Computed values

P-3m1 La2O3(0001)/Fm-3m HfO2(110) interface, fit 2 by r2SCAN+rVV10 with HSE06 band edges => valence offset (film less substrate) 0.314 eV, conduction offset (film less substrate) 0.156 eV
Fm-3m YB12(111) on P2_1/c La2SiO5(010) by r2SCAN+rVV10 (remark: this method failed a lab check: work of separation) => work of separation 1.18 J/m²